First-principles data

crystal  method  remark  energy change for site exchange with a surface atom [eV]
isolated Co adatom on Mo(110) with 25% Sb in the top layer  r²SCAN+rVV10  the adatom is metastable, as it's lower once it enters or rearranges the surface; functionals disagree on its spin; the added element's arrangement is assumed  -1.702